DFT results

Task: estimate the LAK on r²SCAN geometries result for an O atom (bonded to 2 In and 1 Ga; 3.28 Å from the defect) at interstitial H (charge +1; as a hydroxyl; nearest metals Zn at 2.4 Å, In at 2.6 Å, In at 2.9 Å, In at 3.1 Å and Ga at 3.2 Å) in a-InGaZnO4 at a low density of 5.24 g/cm³ (remark: such values missed their lab check; a learned potential made the glass).
Answer: C_Q(¹⁷O) 5.01 MHz